amorphous In-Zn oxide (In:Zn = 1:2), O atom (bonded to 1 In and 3 Zn; 2.67 Å from the defect) at an O vacancy holding two H (charge +2; as one H on metal and a hydroxyl; the missing O was bonded to 1 In and 3 Zn; nearest metals Zn at 1.9 Å, Zn at 2.0 Å, In at 2.2 Å, Zn at 2.2 Å and Zn at 2.8 Å)
functional: r²SCAN
remark: such values missed their lab check; a learned potential made the glass
NQCC C_Q for ¹⁷O: 2.29 MHz
quadrupolar asymmetry parameter ηQ: 0.48

Ruddlesden-Popper-type Ba4Ti3O10, film with -2% equibiaxial strain in the (001) plane, I4/mmm symmetry, Ruddlesden-Popper prototype cell axes, a ≤ b
functional: LDA
remark: not checked against measurements; functionals disagree on whether it's polar; the soft mode is very sensitive to the pseudopotentials
P_ion (formal charges): 0.0 μC/cm2

gaseous PtMe3(NH2), name: amidotrimethylplatinum
functional: ωB97X-D3(BJ)
shortest central atom–ligand distance d(Pt–C): 2.002 angstrom
maximum Pt–C distance (central atom to ligand): 2.039 angstrom
Pt-N internuclear distance: 1.970 angstrom
smallest C–Pt–C bond angle: 79 degrees
∠(C–Pt–C)_max: 95 degrees
smallest ∠(C–Pt–N): 90 degrees

non-crystalline In–Ga–Zn oxide with [In]:[Ga]:[Zn] = 2:1:2, Zn atom (bonded to 4 O; 3.64 Å from the defect) at an O vacancy with one H 3.5 Å away (charge -1; as H on metal; the missing O was bonded to 1 In, 1 Ga and 1 Zn; the metals nearest to the vacant site are Zn at 1.7 Å, In at 1.9 Å, In at 2.4 Å, Zn at 3.3 Å and In at 3.4 Å)
functional: HSE06 on r2SCAN geometries
remark: such values missed their lab check; a learned potential made the glass; it may ionize in a larger cell; metals trap two of the electrons, and in HSE06 such forms are almost never as stable as charge +1
electric quadrupole interaction constant C_Q(⁶⁷Zn): 26.5 MHz

clean (-111) face of HfO2 in the monoclinic phase, O atom (bonded to C, and to Hf of the surface; O-C 1.29 Å, O-surface Hf 2.13 Å) of intact adsorbed CoCp(CO)2, adsorbate coverage of 0.76 per nm²
functional: r2SCAN ΔSCF on r2SCAN+rVV10 geometries
remark: its lab check passed, but had no case like this
O 1s BE (vs. E_vac of the adsorbate-free surface, one-point calibration to experiment): 536.25 eV
XPS chemical shift of O 1s from the substrate component: 0.76 eV
O 1s BE shift from the substrate line (initial-state part only): 0.23 eV
final-state contribution to the O 1s core-level shift relative to the substrate peak: 0.53 eV

additional He atom in a-Ru50Ta50, arithmetic mean over the sampled cells, lowest-energy position
functional: r²SCAN
remark: a learned potential made the glass
nearest-neighbour distance of He: 1.94 angstrom
helium coordination number: 1.7

wurtzite AlN with Y on 33.3% of the cation sites, (0001) film at -1% biaxial strain, one quasi-random Al32Y16N48 cell, uniform polarization reversal through the layered hexagonal structure
functional: PBEsol
c-axis spontaneous polarization, half the polarization change on switching: 110.5 μC/cm2

Zr (P6_3/mmc), iron impurity atoms dissolved
functional: RPBE on r2SCAN geometries
remark: the same calculation in r2SCAN missed its lab check on differences between solutes
activation energy for vacancy-mediated diffusion at equilibrium, referenced to the most stable site: 2.68 eV

gas-phase ion-pair formation e⁻ + GaCl2(NMe2) → GaCl2⁻ + NMe2⁺ (rearranged) + e⁻
functional: r2SCAN-D4//ωB97X-D3(BJ)
remark: not checked against measurements
thermochemical threshold Eth(0 K): 5.95 eV

zinc-blende GaP (F-43m), Cd on Ga's site next to O on P's site, charge -1, spin 1/2, about C3v symmetry, nucleus: Ga with 4 P at 2.36 to 2.37 Å, 7.9 Å from the atom with the most spin, mean of 6 alike
functional: HSE06
remark: this charge is never the stable one; probably depends on the cell's size
spin density integrated over the atom's Voronoi cell: 0.005 electrons
site-projected net spin of s character (PAW sphere): 0.002 electrons
site-projected net spin of p character (PAW sphere): 0.002 electrons

N_O near the Al2O3/Al0.25Ga0.75N(0001) interface, Al0.25Ga0.75N(000-1)/a-Al2O3, N face, interface 2, 2.9 Å into a-Al2O3, site coordinated by 3 Al
functional: HSE06
remark: one site in one model; includes a wider rearrangement of the stack; not converged with the cell's size; its depth differs with its charge; this method missed its lab check
E(+3/+2) − EV, with EV of Al0.25Ga0.75N: 0.49 eV
conduction band minimum of Al0.25Ga0.75N minus the (+3/+2) charge transition level: 3.23 eV
Et − Ev (+3/+2), a-Al2O3: 1.29 eV
Ec − E(+3/+2), amorphous Al2O3: 4.15 eV

reaction Ru(acac)2(CO)2(g) + 3 [AlH(CH3)2]2(g) → RuAl6(s) + 2 CH3CCC(CH3)O(g) + 2 CO(g) + H2(g) + 10 CH3(g) + 2 CH4(g) + 2 H2O(g), acac: acetylacetonate
functional: rev-vdW-DF2
remark: this method missed its lab check, putting depositions too far uphill
electronic energy of reaction: 22.29 eV
Gibbs free energy of reaction at 200 °C and 1 bar partial pressure of each gas: 10.87 eV
Gibbs free energy of reaction at 300 °C and 1 bar partial pressure of each gas: 8.72 eV
Gibbs free energy of reaction at 400 °C and 1 bar partial pressure of each gas: 6.59 eV

GeSe2 in the amorphous state, one N2 molecule
functional: PBE0-D3(BJ) on r2SCAN+rVV10 geometries
remark: not checked against measurements; a learned potential made the glass; in some cells counted from a lower form of the glass
E_sol (most stable site, vs. free gas, < 0 if bound, median of 5 cells): -0.23 eV

2-atom magnesium cluster on the bare (0001) face of β-Si3N4, most stable configuration found, no reaction with the surface
functional: r2SCAN+rVV10
remark: this method missed its lab check; the surface is metastable, as it has a lower form
excess energy per atom relative to the bulk metal: -1.69 eV
per-atom atomization energy of the supported cluster, to free atoms and the bare surface: 3.51 eV

monoclinic ZrO2 (P21/c), Mg on Zr's site next to Ti on Zr's site, charge -2
functional: r²SCAN
remark: such values missed their lab check, which had only other elements
initial-state ΔBE(Zr 3d) vs. defect-free crystal (single atom at r = 2.7 Å from defect center): -0.41 eV
initial-state ΔBE(Zr 3d) vs. defect-free crystal (single atom at r = 4.3 Å from defect center): -0.44 eV

diamond-cubic Ge (Fd-3m), Al on Ge's site next to N on Ge's site, at the measured lattice, charge -2, Cs symmetry, local vibrational mode: the 3rd highest of 5
functional: RPBE
remark: the cell may be too small
harmonic vibrational frequency (64-site supercell, single k-point): 334 cm^-1